| formula | symmetry | system | expt. | method | remark | result |
|---|---|---|---|---|---|---|
| monoclinic AlGaInN3 | Cm, monoclinic | neutral N-site vacancy (next to 1 Al, 2 Ga and 1 In), supercell size: 36 atoms, reference: pure elements | - | GGA-PBE | - | defect formation energy 2.76 eV |
| rhombohedral SnZnAs2 | R3m, rhombohedral | C at the As position (next to 1 Sn and 3 Zn), site fraction 1/14 | - | r²SCAN | - | lattice constant a 4.078 angstrom; cell length c 20.29 angstrom; ⟨d_NN⟩ (dopant site, 4-fold coordination) 2.041 angstrom; relative variation of the volume per atom -3.862 % |
| CaGa2 | - | (10-10) film, about 8 Å thick, with In for the outermost Ga | - | PBEsol+D3(BJ) | doubtful | near-Fermi-level density of states (DOS, window half-width ≈ 0.2 eV) 0.542 states/eV per atom |
| InAl2N3 | P3m1 | neutral F interstitial, 36-atom cell | - | PBE0 | - | computed maximum bandgap in the neighbourhood of the Fermi energy 2.575 eV; computed E_gap (HOMO-LUMO) 0.000 eV |
| monoclinic NbHf5N6 | C2/m, monoclinic | - | - | GGA-PBE | doubtful: it includes the strain energy of another functional's geometry | formation energy per atom -1.78 eV atom⁻¹ |
| BiSbTe3 | R3m | sheet, 1 layer | - | r2SCAN+rVV10 | - | cleavage energy E_cl 0.31 J m-2 |
| 24R-SiC | - | In at the Si position (site 6 of 8), 12.5% In-doped | - | GGA-PBE | - | computed E_gap (HOMO-LUMO) 0.000 eV |
| rock-salt CsCl | Fm-3m | (110) surface, 9.7 Å film | CsCl (Pm-3m): ionisation energy 7.71 eV (photoelectric threshold) | GGA-PBE | - | ionization energy 5.52 eV |